Calculated properties

amorphous In-Ga-Zn-O (In:Ga:Zn = 1:3:2), O atom (bonded to 1 In and 2 Ga; 2.60 Å from the defect) at interstitial H (charge -1; as H on metal; nearest metals In at 1.7 Å, Zn at 1.9 Å, Ga at 2.3 Å, Ga at 2.9 Å and In at 3.3 Å) by LAK on r²SCAN geometries (remark: such values missed their lab check; a learned potential made the glass; usually not the lowest form at this charge) -> ¹⁷O NMR quadrupolar coupling parameter C_Q 5.30 MHz
the gas-phase dissociation BOCl2⁻ → BCl2⁻ + O by ωB97M-V//ωB97X-D3(BJ) (remark: not checked against measurements) -> dissociation energy (T = 0 K) 8.59 eV
LaAlO3 (amorphous), reaction La-O + NH3 → La-NH2 + H-O of one molecule with one La-O bond, for cleavage of one typical La–O bond of length 2.59 Å, La center bound to 7 O, departing O bound to 1 Al and 3 La, angles at O of 92°, 99° and 102° to the bond by r²SCAN+rVV10 (remark: barely checked against measurements; a learned potential made the glass; other bonds change too; probably about 0.2 eV too low, to judge by coupled cluster on molecules; the search is unsure in glasses with a metal; a higher saddle may lie on the way) -> energy of the transition state with respect to the separated reactants (free molecule and glass) 1.84 eV, activation energy relative to the molecule's lowest-energy state next to the bond 1.61 eV
zero-bias (short-circuit) wurtzite AlN(0001) capacitor with two LaO-terminated LaNiO3(001) contacts, monodomain film of 8 cation layers, LaNiO3 in the cubic perovskite structure strained to match it, abrupt interfaces by PBEsol on r²SCAN+rVV10 geometries (remark: the same calculation in HSE06 missed its lab check; an electrode reconstructed; a band edge is near the Fermi level in r2SCAN+rVV10, so carriers may spill into the film) -> conduction-band offset from the electrode Fermi level (P away from the interface) 4.00 eV, φBn at the interface where P points from the film into the electrode 0.02 eV, Schottky barrier for holes ΦBp (P away from the contact) 0.06 eV, hole barrier height for polarization directed toward the interface 4.04 eV
4H-silicon carbide, point defect Sn_i, at the energy minimum of the migration path by HSE06 (remark: depends on the cell's size; not checked against measurements) -> P_min (q = 0), lowest principal value of the elastic dipole tensor Pij (P > 0 for expansion) 21.0 eV, intermediate principal elastic dipole component, charge 0 (sign convention: positive = expansive) 31.4 eV, largest eigenvalue of the defect force-dipole tensor at charge 0 (positive when the defect expands the lattice) 55.5 eV
borophosphosilicate glass with a 3:2:14 molar ratio of boron to phosphorus to silicon (model composition Si28B6P4O75), reaction Si-O + H2O → Si-OH + H-O of one molecule with one Si-O bond, for one 1.62 Å Si–O bond chosen for its low-energy transition state, attacked Si coordinated by 4 O, leaving O by 2 Si, Si–O–Si angle 144° by r²SCAN on r²SCAN+rVV10 geometries (remark: the same calculation in r2SCAN+rVV10 missed its lab check on reaction energies; the glass is a bond-switching model) -> energy of the product minus that of the free molecule plus the empty glass -0.24 eV
C adatom on the Si-terminated (110) surface of Mo3Si by RPBE//rev-vdW-DF2 (remark: the same calculation in rev-vdW-DF2 missed its lab check) -> ΔE_form (ref. CH4(g) and H2(g)) 2.74 eV
clean Si(001)-2×1, strained by +1.5% in its plane, reaction In (adatom) + Si (top layer) → In (top layer) + Si (adatom) (incorporation of an adatom), 2.44 nm² cell by rev-vdW-DF2//r²SCAN+rVV10 (remark: not checked against measurements; includes a change in the dimers' buckling and spins) -> energy of incorporation, negative when favorable 0.66 eV
bare Ir(111), N atom (in C2H6NSi; bonded to 2 C and Si) of reacted SiH3(NMe2) (split into C2H6NSi (on Ir) and 3 × H (on Ir)), coverage 0.98 per nm² by RPBE ΔSCF on r²SCAN+rVV10 geometries (remark: its lab check passed, but had no case like this; other products may be lower) -> N 1s binding energy (referenced to the Fermi level, calibrated to one measured line) 398.64 eV
aqueous Ge(SiH3)3-SiH3 + HF reaction (Ge–Si cleavage, SiGe cluster model), adduct-free direct pathway, 1 M etchant, 3 added explicit waters by PBE0-D3(BJ)/SMD//B3LYP-D4 (remark: this method missed its lab check; the change with temperature is unreliable; ωB97M-V's barriers for Ge and SiGe are far above those from measured etch rates) -> common logarithm of the transition-state theory (TST) rate per bond per second in 1 molar etchant at 80 °C -18.5
NbH3Cp adsorbed on Si-terminated NbSi2(10-12) by rev-vdW-DF2 (remark: this method missed its lab check; the surface itself rearranges) -> formation energy (reference species: Nb(s), CH4(g), H2(g)) 2.78 eV
clean W(110), reaction Mo(NMe2)4 → C8H23MoN4* + H* (by C-H scission; Mo(NMe2)4 = tetrakis(dimethylamido)molybdenum) at a full inhibitor layer of acetylacetone (enol) (bound by Hacac → C5H7O2* + ½ H2; 2.7 per nm²), less one molecule per cell,, 10 Pa gas pressure, 1.48 nm² cell by transition-state theory on rev-vdW-DF2//r²SCAN+rVV10 (remark: not checked against measurements; an unconfirmed saddle; with estimated vibrations) -> lg(k_rev/s⁻¹), T = 250 °C 1.8, log10 of the reactive uptake coefficient at 250 °C -6.7